Computed values

With PBEsol+DMFT, we obtain for a thin film exposing the (110) face of Mn2As (t ≈ 8 Å, outermost Mn atoms replaced with Co) a largest screened d-shell local moment in the paramagnetic phase of 2.297 μB and a largest instantaneous d-electron local moment of 2.875 μB.

With mBEEF, we obtain for a silver-on-copper substitution in cubic Cu4IrTa in F-43m (1 out of 16) a density of states within about 0.4 eV of the Fermi energy of 0.340 states/eV per atom.

With r²SCAN, we obtain for Bi2OS2 in C2/m a unit-cell parameter a of 11.18 Å, a unit-cell edge length b of 4.154 Å, a unit-cell parameter c of 10.63 Å, a crystallographic density D_x of 6.828 g/cm3, an average nearest-neighbour interatomic distance of 2.402 Å and a conventional unit cell angle β of 101.0 °.

With HSE, we obtain for monoclinic GaYI4 in C2/m (remark: doubtful) an average electron effective mass of 0.82 m_e.